Formula & Space group & Case & Functional & Remark & Result \\
\hline
orthorhombic BaVS$_{3}$ & C222$_{1}$ & - & PBEsol+DMFT & - & largest lasting magnetic moment of any d shell in the paramagnetic regime 0.780 Bohr magnetons; largest equal-time local magnetic moment of any d shell 1.839 Bohr magnetons; quasiparticle mass enhancement 1.723 \\
monoclinic Y$_{2}$Au$_{2}$Hg$_{3}$ & C2/m & - & r2SCAN+SOC & - & DOS near E$_{F}$ (about ±0.4 eV) 0.513 states/eV per atom \\
triclinic Ba$_{2}$MnNiAs$_{2}$N & P1 & - & GGA-PBEsol & - & V/N 20 Å3/atom \\
monoclinic Y$_{6}$TaNbO$_{14}$ & C2/m & - & HSE06 & - & lattice constant a 10.46 Å; b 7.390 Å; c-axis lattice parameter 7.450 Å \\
ScZr3In3 & P63/m & - & HSE06 & doubtful: it includes the strain energy of another functional's geometry & formation energy per atom -0.3 eV atom⁻¹ \\
Mg2ZnCdS4 & Cm & - & GGA-PBEsol & - & V/N 22 Å3/atom \\
trigonal LaAlSi$_{2}$ (11$\bar{2}$0) & P$\bar{3}$m1 & 10.4 Å slab & BEEF-vdW & - & DOS near E$_{F}$ (about ±0.2 eV) 0.371 states/eV per atom \\
BiIn2SbTe6 & - & sheet & HSE06 & doubtful & IP 5.3 eV \\